At the transition-state theory on HSE06-D3(BJ)//r2SCAN+rVV10 level, the reaction O-Zr(MeCp)2(OMe)* + NH3 → O-Zr(MeCp)2(NH2)* + MeOH (co-reactant's ligand exchange; following O-H* + Zr(MeCp)2Me(OMe) → O-Zr(MeCp)2(OMe)* + CH4; the grafted Zr is bonded to one O of the surface) on α-cristobalite SiO2(101) with 4.9 single silanols per nm² (1.63 nm² cell) (remark: r2SCAN+rVV10 missed its lab check on barriers; the products lie above the transition state) shows a log10(kf/s⁻¹) at 300 °C starting from the adsorbed pre-reaction complex of 6.2 and a log10(kf/s⁻¹) at 400 °C starting from the adsorbed pre-reaction complex of 7.1. According to transition-state theory on rev-vdW-DF2//r2SCAN+rVV10, the reaction O-H* + InMe3 → O-InMe2* + CH4 (first ligand exchange) on hydroxylated rutile SnO2(110), with 4.7 terminal OH and 4.7 bridging OH per nm² (1.29 nm² cell) (remark: r2SCAN+rVV10 missed its lab check on barriers; other bonds change too; sensitive to the slab's thickness) has a lg(k/s⁻¹), adsorbed state → TS, at 300 °C of 9.5 and a lg(k/s⁻¹), adsorbed state → TS, at 400 °C of 9.8. According to transition-state theory on rev-vdW-DF2//r2SCAN+rVV10, the reaction OH* + H* → O* + H2(g) (elimination from an adsorbed fragment; the group's H leaves with the other site's H, and its O atom bonds to that site) at two neighbouring top atoms (Al-OH and Al-H) on otherwise H-covered AlN(0001) (H on three top atoms in four, 1.00 nm² cell) (remark: not checked against measurements; the surface rearranged as it relaxed) has a log10 k (s⁻¹) for barrier crossing from the initial state of the path, 1100 °C of 10.6, a log10 k (s⁻¹) for barrier crossing from the initial state of the path, 1350 °C of 10.9 and a log10 k (s⁻¹) for barrier crossing from the initial state of the path, 1600 °C of 11.2. At the transition-state theory on rev-vdW-DF2//r2SCAN+rVV10 level, the etch step (*Si)3Si(OH) + HF(g) + H2O(g) → (*Si)3SiF + H2O(g) + H2O(g) (HF replacing OH, with H2O as the proton's relay) on silicon (111) with a full monolayer of OH, one on each top-layer atom (supercell cross-section 1.15 nm²) (remark: r2SCAN+rVV10 missed its lab check on barriers; a higher saddle may lie on the way; the products lie above the transition state) shows a log₁₀[k(25 °C)/s⁻¹] for reaction from the adsorbed complex of -2.7, a log₁₀[k(250 °C)/s⁻¹] for reaction from the adsorbed complex of 3.9 and a log₁₀[k(600 °C)/s⁻¹] for reaction from the adsorbed complex of 7.4. According to transition-state theory on r2SCAN+rVV10, the reaction O-AlMe(OiPr)* + H2O → O-Al(OH)(OiPr)* + CH4 (co-reactant's ligand exchange; following O-H* + AlMe2(OiPr) → O-AlMe(OiPr)* + CH4; the grafted Al is bonded to two O and one OH of the surface) on hydroxylated monoclinic ZrO2(001), with 7.5 bridging OH per nm² (1.07 nm² cell) (remark: this method missed its lab check on barriers) has a log10(kf/s⁻¹) at 400 °C starting from the adsorbed pre-reaction complex of 6.6. According to transition-state theory on HSE06-D3(BJ)//r2SCAN+rVV10 with a ωB97M-V cluster correction, the reaction N-SiH(NH2)2* + NH3 → N-Si(NH2)3* + H2 (co-reactant's ligand exchange; following N-H* + SiH2Cl2 → N-SiH2Cl* + HCl and then N-SiH2Cl* + NH3 → N-SiH2(NH2)* + HCl and then N-SiH2(NH2)* + NH3 → N-SiH(NH2)2* + H2; the grafted Si is bonded to one NH of the surface) on β-Si3N4(0001) functionalized with 6.0 NH2 and 6.0 NH per square nanometer (slab area 1.50 nm² per cell) (remark: r2SCAN+rVV10 missed its lab check on barriers; a higher saddle may lie on the way) has a log10(kf/s⁻¹) at 300 °C starting from the adsorbed pre-reaction complex of -2.9 and a log10(kf/s⁻¹) at 400 °C starting from the adsorbed pre-reaction complex of -0.8. According to transition-state theory on HSE06-D3(BJ)//r2SCAN+rVV10, the reaction GaCH3* → Ga* + CH3* (decomposition of an adsorbed fragment; the group's CH3 moves to a surface Ge atom that is three or more bonds from its site) bridging neighbouring atoms of two dimers in one row (Ge and Ge) on clean Ge(001)-(2×1) apart from the reaction site (periodic surface cell, 2.56 nm²) (remark: r2SCAN+rVV10 missed its lab check on barriers) has a log10[k(300 °C)/s⁻¹] of 5.6, a log10[k(400 °C)/s⁻¹] of 6.6 and a log10[k(500 °C)/s⁻¹] of 7.4. At the transition-state theory on r2SCAN+rVV10 level, the etch step (*GeH)(*Si)2Si(OH) + H2O(g) + H2O(g) → (*Si)2Si(OH)2 + *GeH2 + H2O(g) (H2O breaking the Si-Ge dimer bond, with a second H2O as the proton's relay) on Si0.5Ge0.5(100)-(2×1):H (one H per dimer atom) (attack on the 2.47 Å bond of Si, initial distances to O, Si, Si and Ge of 1.66, 2.35, 2.36 and 2.47 Å respectively, 1.22 nm² slab cell) (remark: this method missed its lab check on barriers; one random arrangement of the alloy; the saddle may be that of another motion) shows a log₁₀[k(25 °C)/s⁻¹] for reaction from the adsorbed complex of -3.7, a log₁₀[k(250 °C)/s⁻¹] for reaction from the adsorbed complex of 2.7 and a log₁₀[k(600 °C)/s⁻¹] for reaction from the adsorbed complex of 6.0. At the transition-state theory on r2SCAN+rVV10 level, the reaction O-H* + VOCl3 → O-VOCl2* + HCl (first ligand exchange) on hydroxylated (0001) surface of α-Al2O3 with a bridging OH density of 15.3 nm⁻² (periodic surface cell, 1.37 nm²) (remark: this method missed its lab check on barriers; a higher saddle may lie on the way; the products lie above the transition state; the saddle covers only a later part of the step) shows a log10 k (s⁻¹) for barrier crossing from the initial state of the path, 100 °C of 9.8, a log10 k (s⁻¹) for barrier crossing from the initial state of the path, 200 °C of 10.4, a log10 k (s⁻¹) for barrier crossing from the initial state of the path, 300 °C of 10.9 and a log10 k (s⁻¹) for barrier crossing from the initial state of the path, 400 °C of 11.2. At the transition-state theory on r2SCAN+rVV10 level, the reaction O-Sn(OMe)3* + H2O → O-Sn(OH)(OMe)2* + MeOH (co-reactant's ligand exchange; following O-H* + Sn(OMe)4 → O-Sn(OMe)3* + MeOH; the grafted Sn is bonded to one O and one OH of the surface) on hydroxylated wurtzite ZnO(0001), with 5.6 bridging OH per nm² (1.08 nm² cell) (remark: this method missed its lab check on barriers; a higher saddle may lie on the way; the barrier may be largely the molecule's release from another site; the polar slab has an unscreened field; the products lie above the transition state) shows a lg(k/s⁻¹), adsorbed state → TS, at 100 °C of 2.9, a lg(k/s⁻¹), adsorbed state → TS, at 200 °C of 5.2, a lg(k/s⁻¹), adsorbed state → TS, at 300 °C of 6.8 and a lg(k/s⁻¹), adsorbed state → TS, at 400 °C of 7.9. At the transition-state theory on HSE06-D3(BJ)//r2SCAN+rVV10 level, the reaction H* + H* → H2(g) (recombinative desorption) at two neighbouring top atoms (Ga-H and Ga-H) on Al0.5Ga0.5N(0001) under H coverage (0.75 ML H (per top-layer atom), cell area 1.02 nm²) (remark: r2SCAN+rVV10 missed its lab check on barriers; one random arrangement of the alloy) shows a lg(k/s⁻¹) for passage through the transition state at 700 °C of 0.9, a lg(k/s⁻¹) for passage through the transition state at 900 °C of 3.3 and a lg(k/s⁻¹) for passage through the transition state at 1100 °C of 5.0. According to transition-state theory on HSE06-D3(BJ)//r2SCAN+rVV10, the reaction CH3* + H* → CH4(g) (recombinative desorption) at two bonded surface atoms (B-CH3 and N-H) on otherwise clean GaN(10-10) (1.32 nm² cell) (remark: r2SCAN+rVV10 missed its lab check on barriers) has a log10[k(700 °C)/s⁻¹] of 2.9, a log10[k(900 °C)/s⁻¹] of 4.7 and a log10[k(1100 °C)/s⁻¹] of 6.0. According to transition-state theory on HSE06-D3(BJ)//r2SCAN+rVV10, the reaction C2H5* + H* → C2H6(g) (recombinative desorption) at two top atoms that face each other across a trough (In-C2H5 and P-H) on otherwise unpassivated InP(110) surface (periodic surface cell, 1.47 nm²) (remark: r2SCAN+rVV10 missed its lab check on barriers) has a log10[k(400 °C)/s⁻¹] of 5.1, a log10[k(550 °C)/s⁻¹] of 6.5 and a log10[k(700 °C)/s⁻¹] of 7.5.